DFT results

compound & symmetry & system & functional & remark & result \\
\hline
outward migration of H at the FM Ni(100) surface & - & 1.8 H atoms/nm², from its most stable site up to 2.15 Å deep to that on the surface, no tunneling & r2SCAN+rVV10 + harmonic transition-state theory on rescaled rev-vdW-DF2 geometries and vibrations & the same calculation in rev-vdW-DF2 missed its lab check & decimal logarithm of the rate constant k in reciprocal seconds at 200 °C 8.8; decimal logarithm of the rate constant k in reciprocal seconds at 300 °C 9.5; decimal logarithm of the rate constant k in reciprocal seconds at 400 °C 10.1 \\
gas-phase ion-pair formation e⁻ + ScPhCl2 → ScCl2⁺ + Ph⁻ + e⁻ & - & - & B2GP-PLYP-D3(BJ)//ωB97X-D3(BJ) & not checked against measurements & reaction threshold energy from thermochemistry at 0 K 9.65 eV \\
[Ru(SO$_4$)(OH)(H$_2$O)$_4$]⁻(aq) & - & octahedral, singlet, ligand bound by 1 sulfuryl O; ligand, in any protonation state: sulfate & B3LYP-D4/C-PCM with 12 explicit outer waters & - & mean Ru–O distance to the ligand's sulphuryl O 2.139 angstrom; mean Ru–OH bond distance 2.116 angstrom; Ru–water bond distance (avg.) 2.168 angstrom; n$_{HB}$ donated to outer-shell waters 7; no. of H-bonds accepted from outer H₂O 9 \\
monoclinic P21/c phase of Hf$_{0.5}$Zr$_{0.5}$O$_2$ with 3.12% uncompensated vacancies on the O sublattice & - & clamped to the polar phase's (001) plane at -2% biaxial strain, in its own lowest orientation, one quasi-random Hf16Zr16O62 cell & r2SCAN+rVV10 & not checked against measurements & one third of the trace of the static dielectric tensor at fixed strain 17.9; ε$_⊥$ at constant strain (long axis ∥ film normal, twofold axis in the film plane) 15.4; mean optical dielectric constant 5.17; lowest principal low-frequency permittivity at constant strain, electronic plus ionic 15.2; middle eigenvalue of the static dielectric tensor at fixed strain 18.6; largest principal static relative permittivity ε^S 20.1 \\
the reactant complex of the gas-phase abstraction Ir(Me-amd)(CO)2 + Cl → Ir(CH3NC(CH2)NCH3)(CO)2 + HCl & - & doublet; Me-amd: N,N'-dimethylacetamidinate & ωB97X-D3(BJ) & - & ΔS with respect to the free reactants at 298 K and 1 bar -133.1 J/(mol K); Ir···Cl separation in the additional bonding contact between the reactants 2.45 angstrom; MBO(Ir–Cl) for the additional bond between reactants 1 and 2 0.72; sum of Hirshfeld atomic charges Σq over the fragment from reactant 1 0.34 e; fragment spin population of reactant 1 0.78 \\
tetragonal SrTiO$_3$ & - & Ir atom occupying a Ti lattice site (Ir$_{\mathrm{Ti}}$), net spin 2 μB at charge +1 and 1 μB at charge 0 & HSE06 & depends on the cell's size; may include a distortion of the host itself & mass-weighted lattice relaxation ΔQ between the +1 and 0 charge states 1.61 amu^½ Å; largest atom displacement on changing charge state, +1/0 0.09 angstrom \\
baddeleyite-type HfO$_2$ & - & Sn atom occupying a Hf lattice site neighboring interstitial H (Sn$_{\mathrm{Hf}}$–H$_{\mathrm{i}}$), net spin 0 μB at charge -1 and 1 μB at charge -2, in a metastable form at charge -1 & DD-r2SCAN & one charge is never the lowest (negative U); the pair isn't bound at some charges; the host also self-traps holes; such values missed their lab check & emission FWHM at 0 K for hole capture in charge state -2 0.61 eV \\
gas-phase dissociative electron attachment e⁻ + MnCp(CO)(PF3) → Mn(CO)(PF3) + Cp⁻ & - & - & ωB97M-V//ωB97X-D3(BJ) & not checked against measurements; a ground state's spin is unsure & reaction threshold energy from thermochemistry at 0 K 2.18 eV \\
clean strained Si(001)-(2×1), ε$_∥$ = +3.0% & - & neutral Te atom on Si's site, 2.51 nm² cell & r2SCAN+rVV10 & this method missed its lab check & E$_{seg}$(9→3), site below a dimer row, negative = favourable -0.68 eV \\
parallel bilayer of H-WTe2 on SnS2 midway between AbC AbA and AbC BcB stacking & - & sites lettered from the bottom, anions in capitals, strained to a common lattice & optB86b-vdW & not checked against measurements; rough, as the gap is nearly or fully closed & ΔV (top vacuum − bottom vacuum) 378.7 mV \\
2H-MoTe$_2$ & P6$_3$/mmc & Br atom occupying a Te lattice site (Br$_{\mathrm{Te}}$), with the pure elements as reservoirs & HSE06 & not checked against measurements & formation energy ΔE$_f$ with the Fermi level at the center of the bandgap 0.52 eV; energetically most favorable charge state, Fermi level halfway between VBM and CBM 1 e; charge-state +1 formation energy (E$_F$ at the VB maximum) -0.09 eV; charge-state 0 formation energy (E$_F$ at the VB maximum) 0.69 eV; charge-state -1 formation energy (E$_F$ at the VB maximum) 1.77 eV \\
InP & - & antisite P on the In sublattice neighboring a Si atom occupying an In lattice site (P$_{\mathrm{In}}$–Si$_{\mathrm{In}}$), in its lowest form at each charge & HSE06 & - & relaxation volume in charge state +1 with the Fermi level at the valence band maximum -25.4 Å³; relaxation volume for q = +1, E$_F$ at the CBM -11.2 Å³; (dE_f/dε_∥)_min over orientations, (001) biaxial strain, tension positive, q = +1, E$_F$ = E$_{VBM}$ 20 meV/%; maximum dE_f/dε over defect orientations for biaxial tensile strain in the (001) plane, q = +1, E$_F$ at the VBM 143 meV/%; dE_f/dε for uniaxial stress ∥ [110] (ε > 0 in tension, q = +1, E$_F$ = E$_{VBM}$, min. over orientations) -80 meV/%; formation energy change per unit tensile strain under [110] uniaxial stress, highest value over orientations, q = +1, E$_F$ at the valence band maximum 109 meV/% \\
surface reaction CH$_3$O(a) → HCHO(a) + H(a) on the N termination of ε-TaN(10$\bar{1}$1) & - & - & rev-vdW-DF2 & not checked against measurements & ΔE$_r$ (each adsorbed species calculated separately) -0.67 eV \\
aqueous conversion of [Cd(C2H7NO)(OH)(H2O)4]⁺ (octahedral, singlet, ligand bound by 1 amine N, protonated at alcohol O) to [Cd(C2H7NO)(OH)(H2O)2]⁺ (square pyramidal, singlet, ligand bound by 1 alcohol OH and 1 amine N, protonated at coordinated alcohol O) & - & balanced by liquid water; ligand, in any protonation state: ethanolamine & r2SCAN-D4/SMD//B3LYP-D4 with no outer waters & not checked against measurements & standard Gibbs free energy change at 25 °C -2.9 kJ/mol \\
pristine Ge(100) in the p(2×2) buckled-dimer reconstruction after an uptake of 1.6 HF nm⁻² & - & recoil ejection of H from the surface, kick along the outward normal to the H atom, which has 1 H-Ge bond to the surface and lies 0.15 Å below the highest atom, 1.28 nm² cell at 0 K & PBEsol on r2SCAN geometries & the same calculation in r2SCAN missed its lab check on differences between elements' cohesive energies & rigid dissociation energy for loss of neutral H (no atoms relaxed) 3.12 eV \\
4H-SiC & P6$_3$mc & F atom occupying a C lattice site neighboring a Mg atom occupying a Si lattice site (F$_{\mathrm{C}}$–Mg$_{\mathrm{Si}}$), in its lowest form at each charge & DD-r2SCAN & its two charges lie on unlike sites or axes; not checked against measurements & (+/−) charge transition level above the VBM 2.03 eV; pressure coefficient of the (+1/-1) transition level relative to the valence band maximum 4 meV/GPa; rate of change with pressure of E$_C$ − E$_T$ for the (+1/-1) level -2 meV/GPa \\
bare wurtzite ZnO(10-10) & - & surface O atom (bonded to 4 Zn; 0.2 Å below the adsorbate-free surface's top heavy atom; one of 2 alike) beside reacted MoO2Cl2 (split into ClMoO2 (on O and Zn) and Cl (on Zn)), coverage 0.75 per nm² & PBEsol ΔSCF on r2SCAN+rVV10 geometries & its lab check passed, but had no case like this; other products may be lower & O 1s binding energy (referenced to the vacuum level of the adsorbate-free surface, calibrated to one measured line) 535.15 eV; ΔE$_B$(O 1s) relative to the substrate line -0.46 eV \\
amorphous oxide of In and Ga in the atomic ratio 2:1 & - & O atom (neighbours Ga at 1.88 Å (which has 5 O), In at 2.07 Å (5 O), In at 2.22 Å (6 O); 3.53 Å from the defect) at an O vacancy (charge +2; the missing O was bonded to 2 In and 1 Ga; nearest metals Ga at 2.6 Å, In at 2.6 Å, In at 2.8 Å, In at 3.2 Å and In at 3.4 Å) & LAK with a full core hole on r2SCAN geometries & such values missed their lab check; a learned potential made the glass; includes a lasting rearrangement of the glass & O K-edge onset energy relative to that of the same atom in the defect-free cell -0.43 eV; O K-edge XANES centroid shift (same atom, with defect minus without) -0.08 eV \\
isolated Ni adatom on Ir(110) & - & - & transition-state theory on r2SCAN+rVV10 with PBEsol's prefactor & this method missed its lab check on barriers; the program warned about an electronic state; the slab's magnetism may be an artefact & adatom hop rate per path along the second-easiest diffusion direction at 25 °C 4.6e-11 s⁻¹; adatom hop rate per path along the second-easiest diffusion direction at 100 °C 1.6e-06 s⁻¹; adatom hop rate per path along the second-easiest diffusion direction at 250 °C 0.25 s⁻¹; adatom hop rate per path along the second-easiest diffusion direction at 400 °C 190 s⁻¹ \\
hydroxylated monoclinic ZrO$_2$ ($\bar{1}$11) facet with 4.5 μ-OH groups per nm² & - & Co atom (in C12H10Co2O6; bonded to 4 C and Co, and to O of the surface) of reacted dicobalt hexacarbonyl tert-butylacetylene (rearranged), coverage 0.75 per nm² & PBEsol ΔSCF on r2SCAN+rVV10 geometries & not checked against measurements; other products may be lower; less sure for a transition metal in a compound & core-level Co 2p3/2 binding-energy shift (relative to Co bonded to 5 C and Co in gaseous CCTBA) -0.94 eV \\
bilayer of WSiGeN4 (N-Si-N-W-N-Ge-N from the bottom) midway between AbBcBbA BcCaCcB and AbBcBbA CaAbAaC stacking & - & sites lettered from the bottom, anions in capitals & r2SCAN+rVV10 & not checked against measurements & total energy relative to AbBcBbA BcCaCcB stacking 12.51 meV per unit cell; interlayer gap Δz between the interfacial atomic planes 3.014 angstrom; ΔV (top vacuum − bottom vacuum) -1013.6 mV \\
Si–F bond cleavage in Si(OH)$_3$-F via acid hydrolysis with H$_3$O⁺ in water & - & 4 further explicit waters, etchant at 1 mol/L, an alternative to the lowest path found, associative path & r2SCAN-D4/SMD//B3LYP-D4 & this method missed its lab check; probably too high, as the hydronium must stay beside the bond & Gibbs free energy barrier at 25 °C (largest rise from the reactants or any preceding minimum) 83.9 kJ/mol \\
bare InAs(110) & - & etch step *InCl2 + Cl2(g) → *InCl2-Cl + Cl (on 1 As) (Cl2 splitting its Cl-Cl bond; once the site has reacted with 2 Cl2), 1.57 nm² cell & RPBE//r2SCAN+rVV10 & not checked against measurements; a higher saddle may lie on the way; a lower path may exist; other bonds change too; the product isn't quite the equation's; the saddle covers only a later part of the step; the saddle covers only part of the step; the saddle may be that of another motion & reverse barrier 1.13 eV \\
AlH$_2$I* → AlH$_2$* + I* on θ-CuAl$_2$(101) (Al/Cu-terminated) & - & - & r2SCAN+rVV10//rev-vdW-DF2 & this method puts whole depositions too far uphill & ΔE$_r$ (each adsorbed species calculated separately) -0.21 eV \\
exit-channel complex of the gas-phase GeCl$_4$ + Ga(CH$_3$)$_3$ → GeCl$_3$CH$_3$ + Ga(CH$_3$)$_2$Cl ligand exchange & - & singlet & ωB97X-D3(BJ) & - & Ge-Cl bond length (bond that breaks during the reaction) 3.69 angstrom; Ge-Cl Mayer bond order (bond broken by the reaction) 0.04; Ga-C bond length (bond that breaks during the reaction) 4.64 angstrom; Ga-C Mayer bond order (bond broken by the reaction) 0.00; germanium–carbon distance for the bond that the reaction forms 1.91 angstrom; Ge-C Mayer bond order (bond formed by the reaction) 1.12 \\
In2O3 (Ia-3) with H on 1.04% of the O sites (4.8×10²⁰ cm⁻³) & - & periodic array of neutral dopants, at the undoped r2SCAN lattice, no spin-orbit coupling & LAK on r2SCAN geometries & not checked against measurements & impurity potential seen by electrons 0.99 eV from E$_C$ at a crystal momentum transfer of 0.54 Å⁻¹ (rms matrix element × V$_{cell}$) 150 eV Å³ \\
InGaZnO$_4$ & P2/m & Sn atom occupying a Ga lattice site neighboring a Ga monovacancy (Sn$_{\mathrm{Ga}}$–V$_{\mathrm{Ga}}$), with its cations ordered, net spin 2 μB at charge 0 and 1 μB at charge -1 & DD-r2SCAN & one charge is never the lowest (negative U); the spin is unsure; such barriers missed their lab check, and real ones can be far lower & Marcus barrier for electron capture in charge state 0 0.27 eV; Marcus barrier for hole capture in charge state -1 0.06 eV \\
ZnTe:Al (F-43m, [Al] = 1.1×10²¹ cm⁻³, 6.25% of the Zn sublattice) & - & periodic array of neutral dopants, at the undoped r2SCAN+rVV10 lattice, no spin-orbit coupling & TASK on r2SCAN geometries & the same calculation in HSE06 missed its lab check; the sampled k-points may miss some valleys & optical band gap widening (undoped host, same electron concentration, jellium background) 0.643 eV; m*$_e$,opt of the undoped host at matched carrier density with jellium compensation 0.301 m_e; unscreened plasma frequency of the undoped host with the same number of electrons in a jellium background 2.26 eV \\
Al at the coincidence interface of Cu(111) with two sheets of 2H-MoS2 & - & one solute atom per 1.04 nm², matched at 19:12 surface cells, rotated by 6.6°, MoS2 strained by -0.2% and -0.2% & r2SCAN+rVV10 & not checked against measurements; an idealized interface, with no sites tried inside the MoS2 & minimum segregation energy over all sites, relative to a substitutional site in bulk Cu (negative if bound) 0.06 eV \\
*CH$_3$CH$_2$I → *CH$_2$CH$_2$I + *H on Rh(111) predosed with chlorine to 6.0 atoms nm⁻² & - & 1.01 nm² cell & RPBE//rev-vdW-DF2 & any barrier to entering the layer is left out & transition-state level on the energy profile, with the gas-phase reactant as zero 1.72 eV \\
amorphous In-Ga-Zn oxide (In:Ga:Zn = 2:1:2) & - & O atom (of a hydroxyl; neighbours Zn at 1.96 Å (which has 4 O), Zn at 1.96 Å (4 O), Zn at 2.19 Å (5 O); H at 0.978 Å; 0.98 Å from the defect) at interstitial H (charge +1; as a hydroxyl; nearest metals Zn at 2.4 Å, Zn at 2.5 Å, Zn at 2.5 Å, In at 2.6 Å and In at 3.0 Å) & LAK with a full core hole on r2SCAN geometries & such values missed their lab check; a learned potential made the glass; includes a lasting rearrangement of the glass & O K-edge onset energy relative to that of the same atom in the defect-free cell 1.80 eV; O K-edge XANES centroid shift (same atom, with defect minus without) 1.00 eV \\
ordered In$_{0.5}$Ga$_{0.5}$As & - & primary knock-on gallium atom, CuAu-ordered zinc blende structure, bonded to 4 As, 144-atom cell at 0 K, kicked about 3° off [100], 51° from pointing at a bonded neighbour, on a line that passes 1.9 Å from the As atom 4.5 Å ahead & r2SCAN molecular dynamics & - & maximum excursion d$_{max}$ of the primary knock-on atom (PKA) following a recoil of 6.91 eV 2.96 angstrom; maximum excursion d$_{max}$ of the primary knock-on atom (PKA) following a recoil of 8.29 eV 3.27 angstrom; maximum excursion d$_{max}$ of the primary knock-on atom (PKA) following a recoil of 9.95 eV 3.59 angstrom; maximum excursion d$_{max}$ of the primary knock-on atom (PKA) following a recoil of 11.9 eV 3.90 angstrom; maximum excursion d$_{max}$ of the primary knock-on atom (PKA) following a recoil of 14.3 eV 4.23 angstrom; maximum excursion d$_{max}$ of the primary knock-on atom (PKA) following a recoil of 15.7 eV 4.42 angstrom \\